Computed values

PBEsol gives ordered ZnSe0.25S0.75 in P-43m an average volume per atom of 20.0 Å^3/atom.
PBEsol predicts that NiCoGeSi in P2_1/m has an average volume per atom of 12.3 Å^3/atom.
PBE gives the Sn2RuPdLa(100) surface in I-4m2 (8.9 Å thick film) a computed band gap of 0.00 eV.
PW91 gives the (010) surface of Zr2SiGe in P21/m (5.8 Å film) an average DOS within approximately ±0.2 eV of the Fermi level of 0.411 states/eV per atom.
LDA gives a lead-on-aluminum substitution (Pb_Al) (site 3 of 5) in ordered AlP0.4As0.6 in R3m (sublattice concentration 1/15) (remark: doubtful: it includes the strain energy of another functional's geometry) a substitution energy E_sub of 2.29 eV.
PBEsol gives the CuCa2(010) surface in Pnma (8.3 Å thick film) an avg. NN distance rNN of 2.747 angstrom, a slab thickness between the outermost nuclei of 6.196 angstrom and a minimum interatomic distance of 2.426 angstrom.
PBE+D3(BJ) predicts that WHf2MoS5Se3 in Pm has a mean interatomic distance between molybdenum and its 6 nearest neighbouring atoms of 2.478 angstrom and a mean interatomic distance between hafnium and its 6 nearest neighbouring atoms of 2.577 angstrom.
PET-MAD-S 1.6 (machine-learned potential) predicts that the θ-CuAl2(101) surface in I4/mcm (7.5 Å thick film) has a specific surface energy of 1.24 J/m2.